DFT results

We ran r2SCAN+U on CuZnP2O7 in P21/c and found that its mean Bader basin volume V_Bader of Cu is 10.2 Å3, its mean Bader basin volume V_Bader of Zn is 9.1 Å3, its mean Bader basin volume V_Bader of P is 2.7 Å3 and its mean Bader basin volume V_Bader of O is 13.5 Å3.